Computed values

compound  space group  system  theory  remark  result
BF3Mg3O3  P63/m  O vacancy  r2SCAN with HSE06 band edges  further charges may be stable  PL band width W(300 K) for hole capture by the 0 state 0.98 eV
AsS2  P21  N atom occupying a S lattice site, Wyckoff site 2a, x = 0.32, y = 0.51, z = 0.98  r2SCAN+rVV10 with HSE06 band edges  -  free-to-bound emission linewidth at room temperature (electron capture in charge state 0) 0.37 eV
YF3  P63/m  Ti on Y's site  r2SCAN with HSE06 band edges  -  free-to-bound emission linewidth at room temperature (electron capture in charge state +1) 0.85 eV
K4Er3ScO8  R-3m  N on O's site, site 18h at 0.16 0.84 0.56  r2SCAN with HSE06 band edges  -  free-to-bound emission linewidth at room temperature (electron capture in charge state 0) 0.65 eV
Ca4Ta2O9 (calcium tantalum oxide)  P21/c  F atom occupying an O lattice site, crystallographic site 4e, x/a = 0.2, y/b = 0.7, z/c = 0.63  r2SCAN with HSE06 band edges  further charges may be stable  PL band width W(300 K) for hole capture by the 0 state 0.72 eV
Ba2TiS4 (barium titanium sulfide)  Pnma  La atom occupying a Ba lattice site, 4c lattice site at (0.02, 0.25, 0.17) in reduced coordinates  r2SCAN+rVV10 with HSE06 band edges  further charges may be stable  PL band width W(300 K) for hole capture by the 0 state 0.38 eV
P2S8Zn3  P-4n2  Li atom occupying a Zn lattice site, Wyckoff site 2a, x = 0, y = 0, z = 0  r2SCAN with HSE06 band edges  further charges may be stable  free-to-bound emission linewidth at room temperature (electron capture in charge state 0) 0.48 eV
PSSe3Y  P-1  native Y interstitial  r2SCAN+rVV10 with HSE06 band edges  further charges may be stable  free-to-bound emission linewidth at room temperature (electron capture in charge state +3) 0.29 eV
CdCu2Se2SiTe2  Fmm2  In atom occupying a Cd lattice site  r2SCAN+rVV10 with HSE06 band edges  -  PL band width W(300 K) for hole capture by the 0 state 0.32 eV
BRbSe3  P21/c  As atom occupying a Se lattice site, crystallographic site 4e, x/a = 0.44, y/b = 0.68, z/c = 0.68  r2SCAN+rVV10 with HSE06 band edges  -  free-to-bound emission linewidth at room temperature (electron capture in charge state 0) 0.52 eV
dolomite-type barium titanium borate  -  Si atom occupying a B lattice site  r2SCAN with HSE06 band edges  further charges may be stable; The perfect crystal gains by a distortion that a defect or a carrier set off in another calculation, so it is probably unstable at 0 K, and these numbers are for the undistorted form  PL band width W(300 K) for hole capture by the 0 state 0.74 eV
Li4TaNb3O12 (lithium tantalum niobium oxide)  R3  H interstitial  DFT-HSE06  -  PL band width W(300 K) for hole capture by the 0 state 0.46 eV
AlNO2Zn2  Cmc21  N vacancy  r2SCAN with HSE06 band edges  further charges may be stable  free-to-bound emission linewidth at room temperature (electron capture in charge state +3) 0.59 eV
Ag2MgSiTe4  I-42m  Te vacancy  r2SCAN+rVV10 with HSE06 band edges  further charges may be stable  free-to-bound emission linewidth at room temperature (electron capture in charge state +1) 0.39 eV
YSnF7  P21/c  S on F's site, site 4e at 0.02 0.74 0.95  r2SCAN with HSE06 band edges  further charges may be stable  PL band width W(300 K) for hole capture by the -1 state 0.72 eV
monocalcium aluminate  P21/c  native Al interstitial  r2SCAN with HSE06 band edges  further charges may be stable  PL band width W(300 K) for hole capture by the +1 state 0.88 eV
Si2ON2  Cmc21  N vacancy  r2SCAN with HSE06 band edges  further charges may be stable  free-to-bound emission linewidth at room temperature (electron capture in charge state +1) 0.81 eV
O3-NaO2Rh  -  F atom occupying an O lattice site  r2SCAN with HSE06 band edges  -  PL band width W(300 K) for hole capture by the 0 state 0.39 eV
BeN4Si2Zn  I-4  Be vacancy  r2SCAN with HSE06 band edges  further charges may be stable  free-to-bound emission linewidth at room temperature (electron capture in charge state -1) 0.60 eV
alpha-aluminum oxide  -  Mn atom occupying an Al lattice site  DFT-HSE06  -  free-to-bound emission linewidth at room temperature (electron capture in charge state 0) 0.94 eV
w-aluminum nitride  -  Co interstitial  r2SCAN with HSE06 band edges  further charges may be stable  PL band width W(300 K) for hole capture by the 0 state 0.72 eV
Li2TaNbO6  R3  Ti on Ta's site  r2SCAN with HSE06 band edges  further charges may be stable  free-to-bound emission linewidth at room temperature (electron capture in charge state 0) 0.71 eV
O10Sc2Se3  P21/c  Cl atom occupying an O lattice site, crystallographic site 4e, x/a = 0.23, y/b = 0.53, z/c = 0.48  r2SCAN with HSE06 band edges  -  free-to-bound emission linewidth at room temperature (electron capture in charge state +1) 0.80 eV
Ag3TaS4 (silver tantalum sulfide)  P-43m  Ni atom occupying a Ta lattice site  r2SCAN+rVV10 with HSE06 band edges  further charges may be stable  free-to-bound emission linewidth at room temperature (electron capture in charge state 0) 0.21 eV
SrCu2O4  I41/a  Cl on O's site  r2SCAN with HSE06 band edges  -  PL band width W(300 K) for hole capture by the 0 state 0.23 eV
double perovskite Ba2O6ScTa  Fm-3m  O vacancy  r2SCAN with HSE06 band edges  further charges may be stable  PL band width W(300 K) for hole capture by the +1 state 0.59 eV
Cu2MgS3SeSi  Cm  Al atom occupying a Mg lattice site  r2SCAN with HSE06 band edges  -  PL band width W(300 K) for hole capture by the 0 state 0.35 eV
HZO  P-1  Co atom occupying a Hf lattice site  DFT-HSE06  further charges may be stable  free-to-bound emission linewidth at room temperature (electron capture in charge state -1) 0.68 eV
SrThBr6  Pmma  Se on Br's site, site 4i at 0.07 0 0.86  r2SCAN+rVV10 with HSE06 band edges  -  free-to-bound emission linewidth at room temperature (electron capture in charge state 0) 0.48 eV
LaP3Si  P21/c  C atom occupying a P lattice site, crystallographic site 4e, x/a = 0.16, y/b = 0.06, z/c = 0.46  r2SCAN with HSE06 band edges  further charges may be stable  PL band width W(300 K) for hole capture by the -1 state 0.27 eV
As4Be2GeSn  I-4  O atom occupying an As lattice site  r2SCAN with HSE06 band edges  -  free-to-bound emission linewidth at room temperature (electron capture in charge state 0) 0.41 eV
Cu2InAlS4 (copper indium aluminum sulfide)  I-42m  Sn atom occupying an In lattice site  r2SCAN with HSE06 band edges  -  PL band width W(300 K) for hole capture by the 0 state 0.36 eV